Calculated properties

La5 Zn1 (No. 123) by r2SCAN meta-GGA -> formation energy per atom -0.13 eV atom⁻¹
potassium hexabromoosmate(IV) (No. 12) by r2SCAN+rVV10 -> formation energy per atom -1.05 eV atom⁻¹
indium(I) chloride (No. 63) by r2SCAN+rVV10 -> formation energy per atom -1.00 eV atom⁻¹ [expt.: InCl (P213): formation enthalpy -186.2 kJ/mol, or -0.9649 eV/atom (298.15 K)]
Au1 In2 La3 Mg1 Pt2 (No. 38) by r2SCAN meta-GGA -> formation energy per atom -0.98 eV atom⁻¹
Cs1 Cu1 Hf1 S3 (No. 63) by r2SCAN meta-GGA -> formation energy per atom -1.49 eV atom⁻¹
Cu1 Pd6 Pt2 (No. 12) by r2SCAN meta-GGA -> formation energy per atom 0.01 eV atom⁻¹
Mg3 Pd4 Sc1 (No. 123) by r2SCAN meta-GGA -> formation energy per atom -0.78 eV atom⁻¹
Mn1 S8 V4 (No. 194) by r2SCAN meta-GGA -> formation energy per atom -1.11 eV atom⁻¹
In1 La3 Ru1 (No. 11) by r2SCAN meta-GGA -> formation energy per atom -0.45 eV atom⁻¹
B2 Cu2 O6 Zn1 (No. 14) by r2SCAN meta-GGA -> formation energy per atom -1.73 eV atom⁻¹
Sr16Ti8O31 (P-1) by r2SCAN+U -> formation energy per atom -3.32 eV atom⁻¹
SrPt2Ga2 (I4/mmm) by r2SCAN meta-GGA -> formation energy per atom -0.87 eV atom⁻¹
Fr1 Hg1 Sb1 Te3 (No. 11) by r2SCAN+rVV10 -> formation energy per atom -0.48 eV atom⁻¹
Ca6GaAl (I4/mmm) by r2SCAN meta-GGA -> formation energy per atom -0.18 eV atom⁻¹
PtAu14Sn (Amm2) by r2SCAN meta-GGA -> formation energy per atom -0.01 eV atom⁻¹
Ca3 Ga3 In1 (No. 12) by r2SCAN meta-GGA -> formation energy per atom -0.54 eV atom⁻¹
C1 La1 Mn2 Sc1 Si2 (No. 8) by r2SCAN meta-GGA -> formation energy per atom -0.52 eV atom⁻¹
Fe2 O8 V3 (No. 36) by r2SCAN+U -> formation energy per atom -2.19 eV atom⁻¹
MgCu5 (Cmmm) by r2SCAN meta-GGA -> formation energy per atom -0.01 eV atom⁻¹
Ca2SnBi5 (Imm2) by r2SCAN+rVV10 -> formation energy per atom -0.40 eV atom⁻¹
C$_{14}$H$_{24}$Cu$_2$O$_{18}$ (No. 2) by r2SCAN+rVV10 -> formation energy per atom -0.77 eV atom⁻¹
F1 S1 U1 (No. 129) by r2SCAN meta-GGA -> formation energy per atom -2.89 eV atom⁻¹
Ba3 Ce1 Cr2 O9 (No. 5) by r2SCAN+U -> formation energy per atom -2.87 eV atom⁻¹
ZnSeO3 (C2/m) by r2SCAN+rVV10 -> formation energy per atom -1.18 eV atom⁻¹ [expt.: ZnSeO3 (phase not stated): formation enthalpy -1.352 eV/atom (298 K)]
SrMg2MnN4 (Pmn21) by r2SCAN meta-GGA -> formation energy per atom -0.72 eV atom⁻¹
Co2 Ni1 Pd6 (No. 69) by r2SCAN meta-GGA -> formation energy per atom -0.03 eV atom⁻¹
RbNa2GeF8 (P2/m) by r2SCAN meta-GGA -> formation energy per atom -2.69 eV atom⁻¹
As2 La4 O4 S5 (No. 1) by r2SCAN meta-GGA -> formation energy per atom -2.35 eV atom⁻¹
Mn1 Ru1 Zn2 (No. 123) by r2SCAN meta-GGA -> formation energy per atom -0.17 eV atom⁻¹
Fe$_2$AlB$_2$ MAB phase by r2SCAN meta-GGA -> formation energy per atom -0.31 eV atom⁻¹
Au2 Ba5 O1 Rh1 (No. 36) by r2SCAN meta-GGA -> formation energy per atom -1.00 eV atom⁻¹
Sc5Co2IrIn2 (P4/mbm) by r2SCAN meta-GGA -> formation energy per atom -0.47 eV atom⁻¹